First-principles data

MgZn2CdO4 (magnesium zinc cadmium oxide) [No. 6] | PBEsol+U | calculated energy gap 1.02 eV
Sn3C2Ge [P3m1], N substituting for C (site 2 of 2), 12.5% N | DFT (r2SCAN) | DOS within ~0.4 eV of E_F 0.193 states/eV per atom
RuNiSi4 (ruthenium nickel silicide) [No. 123], (1 0 1) surface, 9.5 Å film | DFT (r2SCAN) | surface energy 1.30 J m-2
In2O3 [C2/m], (100) surface, 12.9 Å film | PBE0+D3(BJ) | ionization potential (IP) 7.87 eV [experiment: In2O3 (Ia-3): ionisation energy 8.15 eV]
GeSiCSn (11-20) [No. 156], 3.7 Å film | DFT-PBE | surface energy 0.70 J m-2
Mo4S3Se3Te2 [P3m1], neutral Se-on-S antisite (site 1 of 3), 36-atom cell | HSE06@PBE | calculated width of the largest electronic gap close to E_F 0.642 eV | calculated energy gap between occupied and unoccupied states 0.642 eV
SrMnO3 [P63/mmc] | DFT-PBEsol (remark: not the ground state) | E_form -2.32 eV atom⁻¹
alpha-VSr2O4 (0 0 1), 19.2 Å film | DFT-PBE | mean nearest-neighbour (NN) spacing 2.120 Å | slab thickness between the outermost nuclei 16.73 Å | closest atom–atom distance 1.913 Å
HfSTe [No. 156], isolated sheet, 2 layers | PBE+D3(BJ) | DOS within ~0.2 eV of E_F 0.223 states/eV per atom
Sn2PbZn3As2P4 [No. 24] | DFT-PBE | energy relative to the composition-weighted average of Zn3PbSn2P6 and Zn3PbSn2As6 in their P-4m2 forms 2.628 meV/atom
intermetallic PbTi3 [No. 194] | DFT (LDA) | cell volume per atom 17.4 Å³/atom
VW2NbS8 [Pmm2] | DFT-PBE | DOS within ~0.4 eV of E_F 0.312 states/eV per atom | spin polarization ratio near the Fermi energy -13.34 % | largest atomic spin magnetic moment 0.945 μB
Bi2O2Se (bismuth oxyselenide) [No. 139], substitutional Sb impurity at the Se site, 1 in 5 | DFT-PBEsol (remark: doubtful) | net spin magnetization integrated over the cell 0.999 μB | largest atomic spin magnetic moment 0.290 μB
ordered Hf0.5Zr0.5O2 (1 0 0) [No. 119], 8.0 Å film | HSE06@PBE | electron affinity 2.10 eV
intermetallic YFeNi3Pt [No. 187] | DFT-PBEsol | volumetric mass density 9.968 g/cm3 | mean nearest-neighbour (NN) spacing 2.504 Å | lattice constant a 4.952 Å | c-axis lattice parameter 4.047 Å | mean separation ⟨d⟩ between nickel and its 6 closest neighbors 2.453 Å | mean separation ⟨d⟩ between platinum and its 6 closest neighbors 2.502 Å
GaBP2 [R3m], neutral Cu interstitial, under +1% of biaxial strain in the (0001) plane ({111} on the underlying cubic axes), 28-atom cell, from the pure elements | DFT (r2SCAN) (remark: doubtful: it includes the strain energy of another functional's geometry) | E_f 2.18 eV
ZrSSe, neutral S monovacancy (site 2 of 3) in a sheet, 24-atom cell, from the pure elements | r2SCAN+D3(BJ) (remark: doubtful: it includes the strain energy of another functional's geometry) | E_f 3.55 eV
CdHgZnSe3 (cadmium mercury zinc selenide) [No. 156], (11-20) surface, 10.5 Å film | DFT-PBEsol | mean nearest-neighbour (NN) spacing 2.513 Å | slab thickness between the outermost nuclei 9.148 Å | closest atom–atom distance 2.380 Å
NiSnSb2 (nickel tin antimonide) [No. 160], substitutional In impurity at the Ni site, 1 in 7 | TPSS | DOS within ~0.4 eV of E_F 0.486 states/eV per atom
4H-ZnS [P63mc], Ga substituting for Zn (site 1 of 2), 1 in 16 | DFT (LDA) (remark: doubtful: the moment doesn't fit the electron count, so bands are partly filled on this k-mesh) | net spin magnetization integrated over the cell 0.613 μB | largest atomic spin magnetic moment 0.175 μB
Cd2SrPSb (11-20) [No. 156], 9.0 Å film | DFT-PBEsol | mean nearest-neighbour (NN) spacing 2.743 Å | slab thickness between the outermost nuclei 7.644 Å | closest atom–atom distance 2.593 Å
ordered LiCl0.75Br0.25 (11-20) [No. 166], 7.4 Å film | DFT-PBE | mean nearest-neighbour (NN) spacing 2.383 Å | slab thickness between the outermost nuclei 6.267 Å | closest atom–atom distance 2.322 Å
cubic aluminum phosphide (1 1 0), 5.8 Å film | PBEsol+D3(BJ) (remark: doubtful: it includes the strain energy of another functional's geometry) | surface energy 1.34 J m-2
ordered Al0.2Sc0.8N [No. 166], neutral Al monovacancy, 40-atom cell | DFT (r2SCAN) (remark: doubtful: the moment doesn't fit the electron count, so bands are partly filled on this k-mesh) | net spin magnetization integrated over the cell 2.654 μB | largest atomic spin magnetic moment 0.323 μB